Simulation summary

gaseous TaHCl, name: chlorohydridotantalum
functional: binary-encounter-Bethe (BEB) theory on G0W0 levels//ωB97X-D3(BJ)
remark: not checked against measurements; a ground state's spin is unsure
electron-impact ionisation rate coefficient for Maxwellian electrons at kT = 2 eV: 8.2e-16 m³/s
electron-impact ionisation rate coefficient for Maxwellian electrons at kT = 3 eV: 4.7e-15 m³/s
electron-impact ionisation rate coefficient for Maxwellian electrons at kT = 5 eV: 2.3e-14 m³/s
electron-impact ionisation rate coefficient for Maxwellian electrons at kT = 10 eV: 9.4e-14 m³/s

titanium disilicide (Cmcm), ruthenium diffusing by the vacancy mechanism, on Ti's site, paired with a vacancy of Ti, axes a < c < b, rich limits set by the pure elements or spontaneous vacancies, ignoring other compounds
functional: PBEsol on r2SCAN geometries
remark: the same calculation in r2SCAN missed its lab check; an upper bound; diffusion in real samples may be far faster
E_a for diffusion, equilibrium c_v, Ti-rich: 7.30 eV
E_a for diffusion, equilibrium c_v, Si-rich: 5.29 eV

HfSiO4 (I41/amd), Ru on Si's site
functional: hybrid DFT (HSE06)
d_NN(Ru–O) at q = -2: 1.91 Å
displacement of Ru from the lattice site in charge state -2: 0.34 Å
d_NN(Ru–O) at q = -3: 1.97 Å
displacement of Ru from the lattice site in charge state -3: 0.93 Å
d_NN(Ru–O) at q = -4: 1.97 Å
displacement of Ru from the lattice site in charge state -4: 0.78 Å

gas-phase dissociation Cu(hfac)2⁺ → Cu(hfac)⁺ + hfac, hfac: hexafluoroacetylacetonato
functional: ωB97M-V//ωB97X-D3(BJ)
remark: not checked against measurements; a ground state's spin is unsure
ΔE of dissociation at 0 K: 2.54 eV

4H-silicon carbide, (C_i–Sc_Si) defect complex, on the quasi-cubic site of Si, net spin 0 μB at charge +1 and 1 μB at charge 0
functional: DD-r2SCAN
remark: such values missed their lab check
lattice relaxation energy in charge state +1, starting from the relaxed structure of charge state 0: 0.74 eV
Huang–Rhys factor on the q = +1 potential energy surface, starting from the q = 0 structure: 18
effective phonon frequency ħΩ for charge state +1 in the +1/0 configuration coordinate diagram: 38 meV
lattice relaxation energy in charge state 0, starting from the relaxed structure of charge state +1: 0.71 eV
Huang–Rhys factor on the q = 0 potential energy surface, starting from the q = +1 structure: 14
effective phonon frequency ħΩ for charge state 0 in the +1/0 configuration coordinate diagram: 45 meV

rutile GeO2 (P42/mnm), Al on Ge's site next to Al on Ge's site, in its lowest form at each charge
functional: HSEsol
remark: the supercell may bias an open shell's anisotropy; not checked against measurements
dE_f/dε_∥ ((001) biaxial strain, tension positive, charge state -1, E_F = E_VBM): -7 meV/%
first derivative of the defect formation energy with respect to tensile strain, [100] uniaxial stress, q = -1, Fermi level pinned at the top of the valence band: -2 meV/%

alpha-quartz silica, (Vac_O–Vac_O) defect complex, net spin 0 μB at charge +2 and 1 μB at charge +1
functional: DFT (r2SCAN)
remark: one charge is never the lowest (negative U); an unsure charge correction; such energies were too low in their lab check
E_em for electron capture at q = +2 (vertical, if radiative): 2.19 eV
vertical photoionisation energy for electron release from charge state +1: 5.53 eV
vertical PL energy, valence band hole captured by the defect at q = +1: 1.08 eV
Franck-Condon photoionization energy for hole release from charge +2: 4.41 eV

gas-phase dissociation SnMe(NMe2)⁺ → SnMe + NMe2⁺ (rearranged)
functional: ωB97M-V//ωB97X-D3(BJ)
remark: not checked against measurements
ΔE of dissociation at 0 K: 0.93 eV

reaction Al(MeCp)I* → AlI* + (MeCp)* on Al-terminated D023-ZrAl3(110)
functional: rev-vdW-DF2
remark: this method missed its lab check
E_a from the adsorbed reactant: 0.44 eV

bare bixbyite Y2O3(111), surface Y atom (bonded to 5 O, and to O of the adsorbate; 1.0 Å below the adsorbate-free surface's top heavy atom) beside intact adsorbed MoO2Cl2, coverage 0.52 per nm²
functional: r2SCAN ΔSCF on r2SCAN+rVV10 geometries
remark: its lab check passed, but had no case like this; partly dissociated, with a bond stretched by over 18%; its calibration, in a metal, may not carry over; at best metastable, as a reacted form is lower; less sure for a transition metal in a compound
binding energy E_b of the yttrium 3d5/2 level with respect to the vacuum level of the surface without adsorbates (calibrated to one measured line): 161.24 eV

Ga-doped layered hexagonal ZnO with charge-compensating cation vacancies (Ga on 4.17%, vacancies on 2.08% of cation sites), layers held flat, stress-free, one quasi-random Zn45Ga2O48 cell
functional: HSE06 on r2SCAN+rVV10 geometries
remark: this method missed its lab check
calculated band gap E_g (counting any defect levels): 2.63 eV

a-InGaO (In:Ga = 1:5), O atom (bonded to 3 Ga at 1.85 to 1.87 Å) (the lower in coupling of 2 such), defect-free, quenched sample 3
functional: HSE06 on r2SCAN geometries
remark: such values missed their lab check; a learned potential made the glass
electric quadrupole coupling constant C_Q of the O-17 nucleus: -3.81 MHz